Crystal	Symmetry	System	Theory	Remark	Surface energy [J/m2]
europium dicarbide	I4/mmm	(100) slab, slab thickness = 5.7 Å	r²SCAN+SOC	doubtful: it includes the strain energy of another functional's geometry	1.19
PtGeSb	P2₁/c	(001) slab, slab thickness = 11.7 Å	DFT-PBEsol	-	0.98
La₂NBi	P4/nmm	(100) slab, slab thickness = 11.9 Å	BLYP	doubtful: it includes the strain energy of another functional's geometry	0.66
RhPd3	I4/mmm	(100) surface, 5.8 Å film	DFT (LDA)	doubtful: it includes the strain energy of another functional's geometry	2.41
Sc₃SnO	P4/mbm	(100) slab, slab thickness = 9.2 Å	optB88-vdW	doubtful: it includes the strain energy of another functional's geometry	1.52
TiZnBi	I4/mmm	(001) slab, slab thickness = 13.7 Å	DFT-PBEsol	-	0.36
Pb₂STe	R3m	(112̄0) slab, slab thickness = 10.6 Å	hybrid DFT (HSE06)	-	0.23
Ba₂PdGe	R3m	(112̄0) slab, slab thickness = 9.0 Å	PET-MAD-S 1.6 (machine-learned potential)	-	0.54
Y₂IrNi	Amm2	(010) slab, slab thickness = 11.6 Å	r²SCAN+rVV10	-	1.67
CaPd₄P₂	P4₂/mnm	(001) slab, slab thickness = 3.7 Å	hybrid DFT (HSE06)	doubtful: it includes the strain energy of another functional's geometry	1.11
Sc₂Zn₂Sn	P4/mbm	(100) slab, slab thickness = 10.2 Å	DFT (LDA)	doubtful: it includes the strain energy of another functional's geometry	1.46
In3AlAs4	P3m1	(11-20) surface, 10.5 Å film	r²SCAN+rVV10	-	0.65